Calculated properties

compound  symmetry  theory  remark  PbTe–PbSe mixing energy (Fm-3m endmembers as reference) [meV/atom]
ordered PbTe₀.₂₅Se₀.₇₅  Pm-3m  hybrid DFT (HSE06)  doubtful: it includes the strain energy of another functional's geometry  26.19